First-principles data

At the an optimally tuned hybrid (PBE-based) level, the scandium aluminum oxide Sc$_3$Al$_5$O$_{12}$ (Ia-3d) shows a calculated excess of the least direct gap over the band gap, by the optimally tuned hybrid of 0.03 eV, a tuned share of exact exchange at short range of 32.2 % and a spread of the Wannier function that it's tuned on of 1.00 Å².
At the an optimally tuned hybrid (PBE-based, with a spin-orbit correction) level, Ga$_2$AgAsP$_4$ (I-42m) shows a calculated excess of the least direct gap over the band gap, by the optimally tuned hybrid of 0.29 eV.
According to an optimally tuned hybrid (PBE-based, with a spin-orbit correction), BeGaHfN3 (Cc) has a calculated excess of the least direct gap over the band gap, by the optimally tuned hybrid of 0.37 eV.
At the an optimally tuned hybrid (PBE-based, with a spin-orbit correction) level, Zn$_2$GeS$_4$ (I-42m) shows a calculated excess of the least direct gap over the band gap, by the optimally tuned hybrid of 0.00 eV.